With r2SCAN meta-GGA, we obtain for the Al3RhNb2(0001) surface (#194) (outermost layer half a plane of Al, subsurface Nb) an electron work function of 4.39 eV.
Calculations on the μ-Fe7Ta6(0001) surface (outermost layer 2 Ta, subsurface Ta) with r2SCAN meta-GGA yield an electron work function of 4.14 eV.
With r2SCAN meta-GGA, we obtain for the Cr3Ge(110) surface (#223) (outermost layer half a plane of Cr, subsurface Ge) an electron work function of 4.28 eV.
Calculations on the (101) surface of B19 TiAu (Pmma) (ending in Ti over Ti) with r2SCAN meta-GGA yield an electron work function of 3.78 eV.